Computed values

| compound | space group | system | functional | remark | result |
|---|---|---|---|---|---|
| Ga6N3P2As | C222 | Hg substituting for Ga (site 2 of 2), 16.7% Hg | MVS | - | calculated gap between filled and empty levels 0.000 eV |
| orthorhombic Sc₂CrSbO₈ | Cmmm, no. 65 | neutral antimony antisite on the scandium site, supercell size: 24 atoms | DSH | - | calculated gap between filled and empty levels 2.632 eV; net spin moment of the cell 4 μB; largest spin moment on one atom 2.312 μB |
| monoclinic Ge₇SbSi₁₆ | C2/m, no. 12 | two dopants in close proximity | GFN1-xTB (tight binding) | - | calculated gap between filled and empty levels 0.089 eV |
| trigonal In₂Ga₂PSb₃ | P3m1, no. 156 | neutral indium antisite on the antimony site (site 3 of 3), supercell size: 32 atoms | r²SCAN | - | calculated gap between filled and empty levels 0.000 eV |
| rhombohedral CdGaSbS | R3m, no. 160 | mercury on the gallium site, 1 out of 7 | GGA-PBEsol | - | calculated gap between filled and empty levels 0.000 eV |
| monoclinic Ba₂ZnBi₂ | C2/c, no. 15 | antimony on the zinc site, 1 out of 6 | r2SCAN+D3(BJ) | - | calculated gap between filled and empty levels 0.070 eV |
| CsClF2 | C2/m | Se substituting for Cl, 1 in 8 | LC-ωPBE | - | calculated gap between filled and empty levels 7.739 eV; net spin moment of the cell 1 μB; largest spin moment on one atom 0.351 μB |
| rhombohedral MgLa₂VO₆ | R3̄, no. 148 | neutral magnesium antisite on the lanthanum site, supercell size: 30 atoms | HSE06 | - | calculated gap between filled and empty levels 1.988 eV; net spin moment of the cell 2 μB; largest spin moment on one atom 0.944 μB |
| rhombohedral InGa₃N₄ | R3m, no. 160 | carbon on the nitrogen site (site 3 of 4), x_C = 25% | r2SCAN+rVV10 | - | calculated gap between filled and empty levels 0.000 eV |
| orthorhombic CuSiO₃ (copper(II) metasilicate) | Pmma, no. 51 | titanium on the silicon site, x_Ti = 25% | rVV10 | not the ground state | calculated gap between filled and empty levels 0.464 eV |
| In3AlAs3Sb | Pmm2 | neutral Al-on-Sb antisite, 32-atom cell | DD-PBE0 | doubtful: a hybrid seldom loses a moment, so this one has probably kept a false state from its start | calculated gap between filled and empty levels 0.000 eV; net spin moment of the cell 0.000 μB; largest spin moment on one atom 0.000 μB |
| rhombohedral YScO₂ | R3̄m, no. 166 | bismuth on the scandium site, 1 out of 7 | r2SCAN+rVV10 | - | calculated gap between filled and empty levels 0.000 eV |
| kesterite copper zinc tin selenide | I4̄, no. 82 | - | r2SCANh | - | calculated gap between filled and empty levels 0.640 eV |
| triclinic Sn₂SiGe₃ | P1, no. 1 | antimony on the germanium site (site 3 of 6), 1 out of 12 | HSE06 | - | calculated gap between filled and empty levels 0.000 eV |
| tetragonal Cd₄MnS₄Se | I4̄, no. 82 | phosphorus on the sulfur site, x_P = 25% | LDA | - | calculated gap between filled and empty levels 0.000 eV |
| antiferroelectric potassium cyanide | - | sulfur on the nitrogen site, 1 out of 8 | revM06 | - | calculated gap between filled and empty levels 3.371 eV; net spin moment of the cell 1 μB; largest spin moment on one atom 0.366 μB |